DFT results

[GGA-PBEsol] 15R-ZnS [R3m], (11-20) surface, 7.6 Å film: ⟨d_NN⟩ = 2.261 Å, height difference between the highest and lowest nuclei in the film = 6.040 Å, shortest interatomic contact = 2.237 Å
[GGA-PBE] WMn2B4 [No. 71], (010) slab, 7.7 Å film: surface energy per unit area = 3.21 J/m²
[GGA-PBE] BiRuO3 [No. 161], (11-20) slab, 8.7 Å film: surface energy per unit area = 0.80 J/m²
[GFN1-xTB (tight binding)] Ge-I, As_Ge, 3.12% As: average DOS within approximately ±0.4 eV of the Fermi level = 0.208 states/eV per atom
[r²SCAN] vacancy-ordered double perovskite Cs2PtBr6 [No. 225], vanadium dopant on a platinum site, 1 in 4: unit-cell edge length a = 10.79 Å, ⟨d_NN⟩ (dopant site, 6-fold coordination) = 2.495 Å, atomic volume change ΔΩ/Ω_0 = -0.366 %
[PBE+D3(BJ)] W2NbS4Se2 [No. 8]: unit-cell edge length a = 12.27 Å, b-axis length = 3.256 Å, unit cell dimension c = 9.605 Å, β (conventional cell) = 119.6 degrees
[EAM (force field)] AuAg [No. 187], (11-20) slab, 8.8 Å film: surface energy per unit area = 1.12 J/m²
[GGA-PBEsol] Mg3Cd2O5 [Immm]: atomic volume = 10.9 Å3/atom